1. Ni15Zn4As [P4/mmm]: DFT-r2SCAN principal plasma energy ratio ħω_p,mid/ħω_p,max 1, flat-surface solar absorptance 31 %, T_vis (daylight, 200 nm thick film) 0.00 %, localised surface plasmon Q factor (−ε1/ε2) for 555 nm light 0.70, spectral reflectance at 555 nm 68 %, polarization contrast in reflectance at 555 nm 1 points
2. TiW2Os [F-43m]: DFT-r2SCAN principal plasma energy ratio ħω_p,mid/ħω_p,max 1, flat-surface solar absorptance 36 %, T_vis (daylight, 10 nm thick film) 16 %, localised surface plasmon Q factor (−ε1/ε2) for 633 nm light 0.18, spectral reflectance at 633 nm 64 %, polarization contrast in reflectance at 633 nm 0 points
3. Sc8N7 [Fm-3m]: DFT-r2SCAN principal plasma energy ratio ħω_p,mid/ħω_p,max 1, flat-surface solar absorptance 70 %, T_vis (daylight, 200 nm thick film) 6 %, localised surface plasmon Q factor (−ε1/ε2) for 555 nm light 0.00, spectral reflectance at 555 nm 23 %, polarization contrast in reflectance at 555 nm 0 points
4. TaVTc2 [Fm-3m]: DFT-r2SCAN principal plasma energy ratio ħω_p,mid/ħω_p,max 1, flat-surface solar absorptance 37 %, T_vis (daylight, 10 nm thick film) 14 %, localised surface plasmon Q factor (−ε1/ε2) for 633 nm light 0.00, spectral reflectance at 633 nm 59 %, polarization contrast in reflectance at 633 nm 0 points
5. LiGe [I41/amd]: DFT-r2SCAN principal plasma energy ratio ħω_p,mid/ħω_p,max 0.62, flat-surface solar absorptance 37 %, T_vis (daylight, 10 nm thick film) 23 %, localised surface plasmon Q factor (−ε1/ε2) for 633 nm light 0.00, spectral reflectance at 633 nm 57 %, polarization contrast in reflectance at 633 nm 32 points
6. Cu5Zn2Al5 [R-3m]: DFT-r2SCAN principal plasma energy ratio ħω_p,mid/ħω_p,max 1, flat-surface solar absorptance 32 %, T_vis (daylight, 10 nm thick film) 19 %, localised surface plasmon Q factor (−ε1/ε2) for 532 nm light 0.26, spectral reflectance at 532 nm 60 %, polarization contrast in reflectance at 532 nm 12 points
7. BSb3N [P-3]: DFT-r2SCAN principal plasma energy ratio ħω_p,mid/ħω_p,max 1, flat-surface solar absorptance 39 %, T_vis (daylight, 10 nm thick film) 14 %, localised surface plasmon Q factor (−ε1/ε2) for 633 nm light 0.00, spectral reflectance at 633 nm 60 %, polarization contrast in reflectance at 633 nm 9 points
8. Ag4Bi3 [Immm]: DFT-r2SCAN principal plasma energy ratio ħω_p,mid/ħω_p,max 0.81, flat-surface solar absorptance 32 %, T_vis (daylight, 10 nm thick film) 20 %, localised surface plasmon Q factor (−ε1/ε2) for 633 nm light 0.51, spectral reflectance at 633 nm 67 %, polarization contrast in reflectance at 633 nm 13 points
9. TiSe7 [P21/m]: r²SCAN+D4 (remark: only rough, in a semimetal) principal plasma energy ratio ħω_p,mid/ħω_p,max 0.87
10. V2CCl2 [P-3m1]: DFT-r2SCAN (remark: only rough, in a semimetal) principal plasma energy ratio ħω_p,mid/ħω_p,max 1
11. ZrPtBe [Pnma]: DFT-r2SCAN principal plasma energy ratio ħω_p,mid/ħω_p,max 0.82, flat-surface solar absorptance 44 %, T_vis (daylight, 10 nm thick film) 28 %, localised surface plasmon Q factor (−ε1/ε2) for 633 nm light 0.07, spectral reflectance at 633 nm 53 %, polarization contrast in reflectance at 633 nm 10 points
12. BiCuS [P1]: DFT-r2SCAN (remark: only rough, in a semimetal) principal plasma energy ratio ħω_p,mid/ħω_p,max 0.73
13. Pd3CuZn5 [C2/m]: DFT-r2SCAN principal plasma energy ratio ħω_p,mid/ħω_p,max 0.77, flat-surface solar absorptance 26 %, T_vis (daylight, 10 nm thick film) 48 %, localised surface plasmon Q factor (−ε1/ε2) for 633 nm light 1.57, spectral reflectance at 633 nm 74 %, polarization contrast in reflectance at 633 nm 20 points
14. Si3C2 [R3m]: r²SCAN+rVV10 principal plasma energy ratio ħω_p,mid/ħω_p,max 1, flat-surface solar absorptance 60 %, T_vis (daylight, 10 nm thick film) 66 %, localised surface plasmon Q factor (−ε1/ε2) for 1064 nm light 0.27, spectral reflectance at 1064 nm 46 %, polarization contrast in reflectance at 1064 nm 2 points
15. LuCu [Cmcm]: r²SCAN+rVV10 principal plasma energy ratio ħω_p,mid/ħω_p,max 1, flat-surface solar absorptance 35 %, T_vis (daylight, 10 nm thick film) 33 %
16. Sc3Ti4N7 [R3]: DFT-r2SCAN principal plasma energy ratio ħω_p,mid/ħω_p,max 0.92, flat-surface solar absorptance 41 %, T_vis (daylight, 10 nm thick film) 78 %, localised surface plasmon Q factor (−ε1/ε2) for 633 nm light 0.93, spectral reflectance at 633 nm 49 %, polarization contrast in reflectance at 633 nm 7 points
17. SnSbTe [P4/nmm]: r²SCAN+rVV10 principal plasma energy ratio ħω_p,mid/ħω_p,max 0.57, flat-surface solar absorptance 22 %, T_vis (daylight, 10 nm thick film) 17 %, localised surface plasmon Q factor (−ε1/ε2) for 633 nm light 1.15, spectral reflectance at 633 nm 80 %, polarization contrast in reflectance at 633 nm 9 points
18. CsCl-type YSb [Pm-3m]: r²SCAN+rVV10 principal plasma energy ratio ħω_p,mid/ħω_p,max 1, flat-surface solar absorptance 50 %, T_vis (daylight, 10 nm thick film) 36 %
19. MgCu2Sn [Fm-3m]: DFT-r2SCAN principal plasma energy ratio ħω_p,mid/ħω_p,max 1, flat-surface solar absorptance 31 %, T_vis (daylight, 10 nm thick film) 8 %, localised surface plasmon Q factor (−ε1/ε2) for 800 nm light 0.00, spectral reflectance at 800 nm 62 %, polarization contrast in reflectance at 800 nm 0 points
20. SrCa2LaIr [Cmcm]: DFT-r2SCAN principal plasma energy ratio ħω_p,mid/ħω_p,max 0.90, flat-surface solar absorptance 42 %, T_vis (daylight, 10 nm thick film) 47 %, localised surface plasmon Q factor (−ε1/ε2) for 633 nm light 0.59, spectral reflectance at 633 nm 59 %, polarization contrast in reflectance at 633 nm 19 points
21. Pt7S8 [Pmmm]: r²SCAN+rVV10 principal plasma energy ratio ħω_p,mid/ħω_p,max 0.74, flat-surface solar absorptance 61 %, T_vis (daylight, 10 nm thick film) 36 %, localised surface plasmon Q factor (−ε1/ε2) for 633 nm light 0.00, spectral reflectance at 633 nm 39 %, polarization contrast in reflectance at 633 nm 8 points
22. Ta2Zn3Al14Si [R-3m]: DFT-r2SCAN principal plasma energy ratio ħω_p,mid/ħω_p,max 1, flat-surface solar absorptance 26 %, T_vis (daylight, 10 nm thick film) 11 %, localised surface plasmon Q factor (−ε1/ε2) for 633 nm light 0.40, spectral reflectance at 633 nm 69 %, polarization contrast in reflectance at 633 nm 2 points
23. Al2WN3 [P3m1]: DFT-r2SCAN principal plasma energy ratio ħω_p,mid/ħω_p,max 1, flat-surface solar absorptance 71 %, T_vis (daylight, 200 nm thick film) 4 %, localised surface plasmon Q factor (−ε1/ε2) for 555 nm light 0.00, spectral reflectance at 555 nm 25 %, polarization contrast in reflectance at 555 nm 3 points
24. TaTc [Pm-3m]: DFT-r2SCAN principal plasma energy ratio ħω_p,mid/ħω_p,max 1, flat-surface solar absorptance 43 %, T_vis (daylight, 10 nm thick film) 8 %, localised surface plasmon Q factor (−ε1/ε2) for 633 nm light 0.00, spectral reflectance at 633 nm 59 %, polarization contrast in reflectance at 633 nm 0 points
25. In3GaBi4 [P-43m]: DFT-r2SCAN principal plasma energy ratio ħω_p,mid/ħω_p,max 1, flat-surface solar absorptance 46 %, T_vis (daylight, 200 nm thick film) 0.00 %, localised surface plasmon Q factor (−ε1/ε2) for 555 nm light 0.00, spectral reflectance at 555 nm 54 %, polarization contrast in reflectance at 555 nm 0 points
26. FeCo2Si6 [Cmcm]: DFT-r2SCAN principal plasma energy ratio ħω_p,mid/ħω_p,max 0.65, flat-surface solar absorptance 50 %, T_vis (daylight, 10 nm thick film) 44 %, localised surface plasmon Q factor (−ε1/ε2) for 555 nm light 0.00, spectral reflectance at 555 nm 34 %, polarization contrast in reflectance at 555 nm 7 points
27. Heusler Ru2TiAl [Fm-3m]: DFT-r2SCAN principal plasma energy ratio ħω_p,mid/ħω_p,max 1, flat-surface solar absorptance 48 %, T_vis (daylight, 10 nm thick film) 19 %, localised surface plasmon Q factor (−ε1/ε2) for 633 nm light 0.00, spectral reflectance at 633 nm 48 %, polarization contrast in reflectance at 633 nm 0 points
28. Ca4MgIr [F-43m]: DFT-r2SCAN principal plasma energy ratio ħω_p,mid/ħω_p,max 1, flat-surface solar absorptance 37 %, T_vis (daylight, 10 nm thick film) 39 %, localised surface plasmon Q factor (−ε1/ε2) for 633 nm light 0.50, spectral reflectance at 633 nm 57 %, polarization contrast in reflectance at 633 nm 0 points
29. MgPtIn [F-43m]: DFT-r2SCAN principal plasma energy ratio ħω_p,mid/ħω_p,max 1, flat-surface solar absorptance 24 %, T_vis (daylight, 10 nm thick film) 42 %, localised surface plasmon Q factor (−ε1/ε2) for 633 nm light 2.26, spectral reflectance at 633 nm 83 %, polarization contrast in reflectance at 633 nm 0 points
30. TiW7 [Im-3m]: DFT-r2SCAN principal plasma energy ratio ħω_p,mid/ħω_p,max 1, flat-surface solar absorptance 37 %, T_vis (daylight, 10 nm thick film) 19 %, localised surface plasmon Q factor (−ε1/ε2) for 633 nm light 0.13, spectral reflectance at 633 nm 60 %, polarization contrast in reflectance at 633 nm 0 points
31. Pr2CuSn4 [Pnma]: DFT-r2SCAN principal plasma energy ratio ħω_p,mid/ħω_p,max 0.97, flat-surface solar absorptance 41 %, T_vis (daylight, 10 nm thick film) 23 %, localised surface plasmon Q factor (−ε1/ε2) for 633 nm light 0.05, spectral reflectance at 633 nm 55 %, polarization contrast in reflectance at 633 nm 6 points
32. Ca4TlSn3 [P4/mmm]: DFT-r2SCAN principal plasma energy ratio ħω_p,mid/ħω_p,max 0.90, flat-surface solar absorptance 28 %, T_vis (daylight, 10 nm thick film) 51 %, localised surface plasmon Q factor (−ε1/ε2) for 800 nm light 1.73, spectral reflectance at 800 nm 82 %, polarization contrast in reflectance at 800 nm 8 points